{"formula": "CaNi2Y", "sg": "P4/mmm", "xc": "DFT (r2SCAN)", "DOS within ~0.2 eV of E_F [states/eV per atom]": 0.555, "average Fermi velocity [10⁵ m/s]": 5.010}